DFT results

Tl3AsS3 (space group R3m), +2.25% shear strain between [0001] and [11-20]
functional: GW (G0W0@PBE)
computed Eg (direct): 1.284 eV

ZrNbRu2Si2 (space group Pm), at 6 GPa
functional: r²SCAN
computed E_gap: 0.00 eV